First-principles data

Q: What does PBEsol give for Sr2Mg5Si3 (Cmm2)?
A: The density of states within about 0.4 eV of the Fermi level is 0.305 states/eV per atom.

Task: estimate the GW (G0W0@HSE06) result for Bi2InSe4I (C2/m).
Answer: calculated widest gap near the Fermi level 2.102 eV and calculated gap between filled and empty levels 2.102 eV

Task: estimate the PBEsol result for the (100) surface plane of CaPtAuAl2 (P4/nmm) (8.6 Å film).
Answer: calculated band gap 0.0 eV

Task: estimate the HSE06 result for the neutral hydrogen interstitial (H_i) in Co5Pt7 (Cm) (36-atom cell, Pt-rich) (remark: doubtful: it includes the strain energy of another functional's geometry).
Answer: formation energy 0.1 eV

Q: What does r²SCAN give for a neutral tellurium-on-antimony antisite defect (Te_Sb) (next to 2 Se and 4 Te) in a sheet of Sb2SeTe2 (20-atom cell)?
A: The height between the outermost atoms is 7.575 Å, the mean outward shift of the defect site's first shell of neighbours is 0.077 Å and the largest shift of a host atom is 0.196 Å.

Q: What does HSE06 give for Cs2MgZnAg2S4 (C222)?
A: The formation energy is -1.0 eV/atom.

Q: What does HSE06 give for SnAu2InBi (P3m1)?
A: The calculated band gap is 0.0 eV.

Task: estimate the PBEsol result for the neutral palladium vacancy (V_Pd) (next to 2 Nb, 8 Pd and 2 Zn) in NbPd6Zn (P4/mmm) (32-atom cell).
Answer: density of states within about 0.4 eV of the Fermi level 0.487 states/eV per atom

Task: estimate the r²SCAN result for a magnesium substitutional on copper (Mg_Cu) in Cu2ZnSnSe2Te2 (Fmm2) (1 in 8).
Answer: density of states within about 0.4 eV of the Fermi level 0.191 states/eV per atom

Q: What does mBEEF give for InB3N4 (P3m1) (remark: doubtful: it includes the strain energy of another functional's geometry)?
A: The formation energy is -0.3 eV/atom.

Task: estimate the r2SCAN+D3(BJ) result for Sr2H3B5O11 (C2).
Answer: calculated widest gap near the Fermi level 6.109 eV and calculated gap between filled and empty levels 6.109 eV

Task: estimate the r²SCAN result for Zr3CuAl3Ge2 (P-62m).
Answer: lattice constant a 6.802 Å and lattice constant c 3.826 Å

Task: estimate the r2SCAN+SOC result for Hg substituting for Ag in Pd5AgP (P4/mmm) (1 in 4) (remark: doubtful: it includes the strain energy of another functional's geometry).
Answer: substitution energy -0.7 eV

Task: estimate the HSE06 result for the (11-20) surface plane of SrCrF6 (R-3m) (3.6 Å film).
Answer: largest spin moment on one atom 1.957 μB

Task: estimate the PET-OMat-S (machine-learned potential) result for the (110) surface plane of Nb4VMn5 (P4/mmm) (6.3 Å film).
Answer: surface energy 2.4 J/m2

Q: What does PET-OMat-S (machine-learned potential) give for the (100) surface of SrCuGaN (P4/nmm) (3.7 Å film)?
A: The surface energy is 0.7 J/m2.